With PET-OMAD-S+D3(BJ) (machine-learned potential), we obtain for C8H10ClN3O (space group P-1) (at 0.5 GPa) (remark: doubtful: it relaxed to a cell whose proportions differ from the given one's by over 8%) a frequency of the lowest Γ-point optical mode (negative values denote imaginary frequencies) of 49.52 cm⁻¹.
Calculations on CoCu2Al2 (space group I4/mmm) with EAM (force field) yield a frequency of the lowest Γ-point optical mode (negative values denote imaginary frequencies) of 113.5 cm⁻¹.
Calculations on BaLaCoRuO₆ (space group I-4) with MACE-MPA-0 (machine-learned potential) yield a frequency of the lowest Γ-point optical mode (negative values denote imaginary frequencies) of -83.22 cm⁻¹.
Calculations on Ba₃ScO (space group Pm-3m) with WC yield a frequency of the lowest Γ-point optical mode (negative values denote imaginary frequencies) of 54.53 cm⁻¹.
Calculations on ordered AlP₀.₅As₀.₃₇₅Sb₀.₁₂₅ (space group P3m1) with GFN1-xTB (tight binding) yield a frequency of the lowest Γ-point optical mode (negative values denote imaginary frequencies) of 12.50 cm⁻¹.
Calculations on TiFe4In (space group F-43m) with DFT-r2SCAN (remark: doubtful) yield a frequency of the lowest Γ-point optical mode (negative values denote imaginary frequencies) of 152.2 cm⁻¹.
With DFT-r2SCAN, we obtain for Li₂SiF₆ (space group P321) a frequency of the lowest Γ-point optical mode (negative values denote imaginary frequencies) of 94.26 cm⁻¹, a mean electronic dielectric constant ε_∞ of 1.929, a polarization-averaged long-wavelength refractive index of 1.389 and an optical birefringence (extraordinary minus ordinary) of -0.007.
Calculations on 2H-LiTaS₂ (space group P6₃/mmc) with DFT-r2SCAN yield a frequency of the lowest Γ-point optical mode (negative values denote imaginary frequencies) of 47.23 cm⁻¹.
Calculations on MgRh₂CoC (space group P4/mmm) with DFT-PBEsol yield a frequency of the lowest Γ-point optical mode (negative values denote imaginary frequencies) of 108.8 cm⁻¹.
Calculations on CdBiSeS (space group R3m) with PET-OMat-S (machine-learned potential) yield a frequency of the lowest Γ-point optical mode (negative values denote imaginary frequencies) of 61.73 cm⁻¹.
Calculations on SrCuSb (space group P4/nmm) with DFT-r2SCAN (remark: doubtful: differences from other cells or methods may come from unequal k-meshes, smearings or other settings) yield a frequency of the lowest Γ-point optical mode (negative values denote imaginary frequencies) of -34.44 cm⁻¹.
With PET-MAD-S 1.6 (machine-learned potential), we obtain for Ca₂HFBr₂ (space group P-4m2) (remark: doubtful: it relaxed to a cell whose proportions differ from the given one's by over 8%) a frequency of the lowest Γ-point optical mode (negative values denote imaginary frequencies) of 80.61 cm⁻¹.
With PET-OMat-S+D3(BJ) (machine-learned potential), we obtain for Cs₂TeCl₂Br₄ (space group I4/mmm) a frequency of the lowest Γ-point optical mode (negative values denote imaginary frequencies) of 23.08 cm⁻¹.
Calculations on Pt₅PdZn₄ (space group P4/mmm) with MACE-MPA-0 (machine-learned potential) yield a frequency of the lowest Γ-point optical mode (negative values denote imaginary frequencies) of 38.93 cm⁻¹.
Calculations on CaRhFeGe2 (space group I-4m2) with PET-OMat-S (machine-learned potential) yield a frequency of the lowest Γ-point optical mode (negative values denote imaginary frequencies) of 126.0 cm⁻¹.
Calculations on In₄SnC₂Se (space group P-6m2) with PET-OMat-S (machine-learned potential) yield a frequency of the lowest Γ-point optical mode (negative values denote imaginary frequencies) of 32.29 cm⁻¹.
With SevenNet-0 (machine-learned potential), we obtain for Ca₂Ag₂ZrSe₄S (space group Cm) a frequency of the lowest Γ-point optical mode (negative values denote imaginary frequencies) of 22.80 cm⁻¹.
Calculations on BeZn4S3Se2 (space group R3m) with MACE-MPA-0 (machine-learned potential) yield a frequency of the lowest Γ-point optical mode (negative values denote imaginary frequencies) of 42.58 cm⁻¹.
Calculations on IrNiP (space group P4/nmm) with MACE-MPA-0 (machine-learned potential) yield a frequency of the lowest Γ-point optical mode (negative values denote imaginary frequencies) of 41.29 cm⁻¹.
Calculations on Tl₂SnF₆ (space group Fm-3m) with DFT-PBEsol yield a frequency of the lowest Γ-point optical mode (negative values denote imaginary frequencies) of -49.78 cm⁻¹.
With SevenNet-0 (machine-learned potential), we obtain for AuCu₂Sn₃ (space group P6₃/mmc) a frequency of the lowest Γ-point optical mode (negative values denote imaginary frequencies) of 30.75 cm⁻¹.
Calculations on Y₅ScFe₂O₂ (space group Amm2) with MACE-MPA-0 (machine-learned potential) yield a frequency of the lowest Γ-point optical mode (negative values denote imaginary frequencies) of 61.02 cm⁻¹.
Calculations on Ni₃Ag₆Sn₂Bi (space group P3m1) with SevenNet-l3i5 (machine-learned potential) yield a frequency of the lowest Γ-point optical mode (negative values denote imaginary frequencies) of -49.38 cm⁻¹.
Calculations on BaAuSn (space group Pmmm) with DFT-PBEsol yield a frequency of the lowest Γ-point optical mode (negative values denote imaginary frequencies) of 41.58 cm⁻¹.
Calculations on ZnIrF₆ (space group R-3) with SevenNet-l3i5 (machine-learned potential) yield a frequency of the lowest Γ-point optical mode (negative values denote imaginary frequencies) of 91.97 cm⁻¹.
Calculations on WRh₃ (space group I4/mmm) with DFT-PBEsol yield a frequency of the lowest Γ-point optical mode (negative values denote imaginary frequencies) of 106.7 cm⁻¹.
Calculations on Zn4InAlO7 (space group P63/mmc) with MACE-MPA-0 (machine-learned potential) yield a frequency of the lowest Γ-point optical mode (negative values denote imaginary frequencies) of 26.21 cm⁻¹.
Calculations on MnInAl₂ (space group I4/mmm) with MACE-MPA-0 (machine-learned potential) yield a frequency of the lowest Γ-point optical mode (negative values denote imaginary frequencies) of 82.61 cm⁻¹.
Calculations on Y₅AgIn₄ (space group P4/mmm) with PET-OMat-S (machine-learned potential) yield a frequency of the lowest Γ-point optical mode (negative values denote imaginary frequencies) of 40.15 cm⁻¹.
With DFT-HSE06, we obtain for Mo₂CrTaN₄ (space group P-3m1) a frequency of the lowest Γ-point optical mode (negative values denote imaginary frequencies) of 125.6 cm⁻¹.
With EAM (force field), we obtain for CoAg₆Cu₅ (space group Immm) a frequency of the lowest Γ-point optical mode (negative values denote imaginary frequencies) of 67.22 cm⁻¹.
Calculations on RuSb₄ (space group C222₁) with DFT-PBEsol yield a frequency of the lowest Γ-point optical mode (negative values denote imaginary frequencies) of 60.85 cm⁻¹.